{"formula": "Ag₂In intermetallic", "sg": "Cmcm", "case": "(001) surface, 7.2 Å film", "xc": "PET-OMat-S (machine-learned potential)", "γ_surf [J m-2]": 0.51}
{"formula": "rubidium oxide RbO₃", "sg": "P2₁/c", "case": "(001) surface, 3.7 Å film", "xc": "DFT-PBEsol", "γ_surf [J m-2]": 0.12}